r2SCAN on HSE06 geometries predicts that the Lu(Hf)–La(Hf) center in monoclinic HfO2 (space group P2_1/c) (charge -1, spin 1/2, about C1 symmetry, nucleus: Hf with 7 O at 2.04 to 2.22 Å, 3.03 Å from the atom with the most spin) (remark: this charge is never the stable one; the isotropic part lacks core polarization) has an isotropic ¹⁷⁷Hf hyperfine coupling a of -6.90 MHz and an axial ¹⁷⁷Hf hyperfine coupling b (A∥ = a + 2b) of -0.37 MHz.